Calculated properties

Crystal & Space group & Case & Functional & Remark & Result \\
\hline
Li5NI2 & Immm, No. 71 & - & DFT-PBEsol & - & formation energy -0.93 eV per atom \\
ZnAt2 & P-3m1, No. 164 & - & rVV10 & without LO-TO splitting & highest zone-center phonon frequency 134 cm⁻¹ \\
Be4SeO7 & F-43m, No. 216 & - & PET-OMat-S+D3(BJ) (machine-learned potential) & without LO-TO splitting & highest zone-center phonon frequency 1048 cm⁻¹ \\
LiSc2NbO6 & R3, No. 146 & +4.5% (0001) biaxial strain, out-of-plane dimension fixed & PBEsol0+SOC & - & theoretical band gap 6.06 eV \\
Ba2CrNbSO5 & I4mm, No. 107 & - & DFT-PBEsol & not the ground state & volume 14.3 Å³ per atom \\
AgAuCuNbTe4 & P222, No. 16 & - & DFT-r2SCAN & without LO-TO splitting & highest zone-center phonon frequency 244 cm⁻¹ \\
Zr2PSeS & P2/m & - & r2SCAN+D3(BJ) & - & density 4.993 g/cm³; mean distance to the nearest neighbour 2.601 Å; lattice constant a 6.406 Å; lattice constant b 3.702 Å; lattice constant c 9.326 Å; β of the conventional cell 102.7 ° \\
SrCaIr2Fe2Si4 & C222 & on the lattice of SrCaIr2Fe2Ge4 & PET-OMat-S (machine-learned potential) & - & lowest optical phonon at the zone centre (negative if imaginary) 99.30 cm⁻¹ \\
RbK2LaBr6 & R3, No. 146 & +1% (0001) biaxial strain, out-of-plane dimension fixed & DFT-r2SCAN & - & lowest optical phonon at the zone centre (negative if imaginary) 36.88 cm⁻¹; mean electronic relative permittivity 2.520; long-wavelength refractive index (mean over directions) 1.587; birefringence (extraordinary less ordinary index) -0.004 \\
V4SiTe8 & F-43m & - & DFT-HSE06 & - & largest spin moment on one atom 2.127 μB \\
In2Ga2PAs3 & R3m, No. 160 & biaxially strained by +2% in the (10-10) plane & DFT-PBEsol & - & lowest optical phonon at the zone centre (negative if imaginary) 37.91 cm⁻¹ \\
Cs2Ag3H5 & C2/m, No. 12 & - & DFT-PBEsol & - & lowest optical phonon at the zone centre (negative if imaginary) -119.7 cm⁻¹; mean electronic relative permittivity 6.139; long-wavelength refractive index (mean over directions) 2.478 \\